When Ag at the Σ11 (113)[1-10] symmetric tilt grain boundary in fcc Ir (1.17 solute atoms per nm²) is calculated with r²SCAN (remark: this method missed its lab check), the segregation energy from its most stable site in bulk Ir (negative if bound) (most stable site) is -0.44 eV.